DFT results

H2O adsorbed on bare Ir(111), coverage 0.98 per nm², intact; RPBE; shortest O_ads–Ir_surf bond distance: 2.45 Å